{"formula": "a Si vacancy near the interface of SiO2 on Si(111)", "case": "8.0 Å into the Si from interface 1, at a site bonded to 4 Si", "xc": "HSE", "remark": "one site in one model; a metastable level; a nearby site is lower; a lower state of another sort isn't counted; this method missed its lab check", "vertical level above valence band of Si (charge 0 to -1) [eV]": 1.01, "relaxation energy after the vertical transition (charge 0 to -1) [eV]": 0.14, "vertical level above valence band of Si (charge -1 to 0) [eV]": 0.60, "relaxation energy after the vertical transition (charge -1 to 0) [eV]": 0.27, "mass-weighted displacement ΔQ between the charge states (0/-1) [amu^½ Å]": 4.1}
{"formula": "interstitial Cl near the interface of HfO2/SiO2 on Si(001) (model 2)", "case": "1.7 Å into the amorphous SiO2 from interface 4, the lower (001) face of Si against SiO2, bonded to 1 Si at charge +1, bonded to 1 Hf + 1 Si at charge -1", "xc": "HSE", "remark": "one site in one model; its rebonding leaves an atom further out short of a bond; not converged with the cell's size; this method missed its lab check", "vertical level above valence band of Si (charge 0 to +1) [eV]": 0.11, "relaxation energy after the vertical transition (charge 0 to +1) [eV]": 0.15, "mass-weighted displacement ΔQ between the charge states (+1/0) [amu^½ Å]": 2.2}